DFT results

When Sc3La4LuSi4 [C2/m, monoclinic] (-0.5% uniaxial strain along [001]) is calculated with PBEsol, the calculated energy gap is 0.00 eV.